Formula  Symmetry  Case  Functional  Remark  Solution energy (against bulk Mg) [eV]
vanadium nitride  #187  Mgᵢ defect  optB86b-vdW on r2SCAN geometries  not checked against measurements; a structure wasn't relaxed in its final electronic state  10.06